First-principles data

## zinc-blende boron nitride, C on the N site, charge 0, spin 1/2, about C3v symmetry, nucleus: B with 4 N at 1.56 Å, 3.88 Å from the atom with the most spin, mean of 3 alike
r²SCAN on HSE06 geometries results
remark: in a test radical the isotropic part was over 25% off the all-electron value
isotropic hyperfine parameter a for ¹¹B: 0.17 MHz
A_dip(¹¹B) (A∥ = A_iso + 2A_dip): 0.89 MHz